Simulation summary

bixbyite In2O3 (Ia-3), point defect C_O, charge +3, spin 1/2, about C1 symmetry, nucleus: In with 5 O at 2.09 to 2.14 Å, 3.64 Å from the atom with the most spin / DD-PBE0 on HSE06 geometries (remark: this charge is never the stable one; the isotropic part lacks core polarization) / isotropic ¹¹⁵In hyperfine coupling a 71.2 MHz / axial ¹¹⁵In hyperfine coupling b (A∥ = a + 2b) 0.96 MHz